DFT results

optB86b-vdW run on Ti2N2O (P1) finished: calculated largest gap near EF = 1.161 eV, calculated HOMO-LUMO gap = 1.161 eV
PET-OMat-S (machine-learned potential) run on As1 Nb2 P7 Ta2 (P1, no. 1) finished: shear modulus (VRH average) = 81.75 GPa, VRH Young's modulus = 204.1 GPa, Γ-point frequency of the computational cell's topmost phonon branch = 372.2 cm-1, TaNbAs4–TaNbP4 mixing energy (Cm endmembers as reference) = 5.264 meV atom⁻¹, Poisson's ratio (Hill) = 0.249, speed of sound (longitudinal, polycrystalline) = 5.892 km/s
MS-PBEl run on ordered In0.5Al0.5As (Amm2, no. 38), tin-for-indium substitution (SnIn) (8-fold site), substitution level 1/12 finished: DOS near EF (about ±0.4 eV) = 0.335 states/eV per atom
HSE06 hybrid DFT run on Mo2 Ta1 Ti1 (Cmcm, no. 63) finished: DOS near EF (about ±0.2 eV) = 1.071 states/eV per atom